Formula  Space group  Functional  Result
orthorhombic BaCu₂Se₂  -  r2SCAN+rVV10  ρ 6.59 g cm⁻³; energy above the lowest-energy combination of other phases -6 meV per atom; atomization energy per atom 4.24 eV/atom
Ga₂GeS  I-42d, No. 122  r2SCAN+rVV10  hydrogenic donor binding energy 5.6 meV; orbit radius of a donor electron in the hydrogenic model 85.9 Å; static permittivity ε_s in the screened Coulomb potential of a point charge 15.0